First-principles data

DFT (r2SCAN) run on AlGaAs2 (P-4m2) finished: electronic dielectric permittivity ε_el (r2SCAN meta-GGA) = 9.63
DFT (r2SCAN) run on BiRbO2 (C2/c) finished: electronic dielectric permittivity ε_el (r2SCAN meta-GGA) = 3.57
DFT (r2SCAN) run on rubidium tetraperoxotantalate (I-42m) finished: electronic dielectric permittivity ε_el (r2SCAN meta-GGA) = 2.61
DFT (r2SCAN) run on PbIrNaH6 (P3m1) finished: electronic dielectric permittivity ε_el (r2SCAN meta-GGA) = 5.38
DFT (r2SCAN) run on GeF3 (P2_1/c) finished: electronic dielectric permittivity ε_el (r2SCAN meta-GGA) = 2.29
DFT (r2SCAN) run on AlBaNaH6 (F-43m) finished: electronic dielectric permittivity ε_el (r2SCAN meta-GGA) = 3.63
DFT (r2SCAN) run on Tl4SeCl2 (I-42d) finished: electronic dielectric permittivity ε_el (r2SCAN meta-GGA) = 7.25
DFT (r2SCAN) run on Zn4P2Se (I-4m2) finished: electronic dielectric permittivity ε_el (r2SCAN meta-GGA) = 10.11